Ta(NH₂)(HF)F₄* on the N-terminated ε-TaN(10-11) surface was studied in RPBE//rev-vdW-DF2 (remark: the same calculation in rev-vdW-DF2 missed its lab check; some starts fell apart, so it may be short-lived), where its energy of formation from Ta(s), HF(g), NH₃(g) and H₂(g) equals -6.82 eV. an interstitially incorporated N₂ molecule in amorphous indium-gallium oxide (In:Ga molar ratio of 1:5) (at a site beside a void where it rests at charge 0 as an N2 molecule, with N bonded to no metal, and N bonded to no metal, Fermi level at the conduction band minimum, against N2 gas) was studied in HSE06 (relaxed in HSE06) (remark: a learned potential made the glass; not checked against measurements; without dispersion; one site in one model), where its defect formation energy, q = 0 equals 1.26 eV. Rh(CH₂CHCH₂)₂(CH₂CHCH) on the (111) surface of rhodium was studied in r²SCAN+rVV10//rev-vdW-DF2 (remark: the same calculation in rev-vdW-DF2 missed its lab check; the slab's lower magnetic state isn't used), where its formation energy referenced to solid Rh and gas-phase CH₄ and H₂ equals 7.87 eV. substitutional Cl at the O site in amorphous InGaZnO₄ (at an O site originally bonded to Ga at 1.86 Å, Zn at 1.97 Å, In at 2.21 Å, Fermi level at the conduction band minimum, against ½Cl2 and ½O2) was studied in HSE06 (relaxed in HSE06) (remark: a learned potential made the glass; not checked against measurements; one site in one model), where its defect formation energy, q = +1 equals 2.25 eV. CN on the (111) surface of copper was studied in optB88-vdW//rev-vdW-DF2 (remark: the same calculation in rev-vdW-DF2 missed its lab check), where its formation energy relative to CH₄(g), NH₃(g) and H₂(g) equals 2.61 eV. fluorine interstitial (F_i) in amorphous In-Ga oxide with In:Ga = 2:1 (at a site where it rests at charge -1 as a fluoride ion, with F bonded to Ga at 2.04 Å, In at 2.41 Å, In at 2.49 Å, Fermi level at the conduction band minimum, against ½F2) was studied in HSE06 (relaxed in HSE06) (remark: a learned potential made the glass; not checked against measurements; one site in one model), where its defect formation energy, q = -1 equals -2.89 eV. Within HISS, F_O in amorphous In-Ga-Zn-O (In:Ga:Zn = 5:1:6) (at an O site originally bonded to Zn at 1.90 Å, Zn at 1.93 Å, In at 2.09 Å, Fermi level at the conduction band minimum, against ½F2 and ½O2) (remark: a learned potential made the glass; not checked against measurements; one site in one model; the ion has left its site, so it's more like an interstitial near a neutral vacancy; includes a lasting rearrangement of the glass) is found to have a defect formation energy, q = -1 of 0.28 eV. BC on the silicon-terminated PtSi(011) surface, Miller index referred to axes b < a < c was studied in rev-vdW-DF2 (remark: this method missed its lab check; the surface itself rearranges), where its formation energy relative to BH₃(g), CH₄(g) and H₂(g) equals 2.30 eV.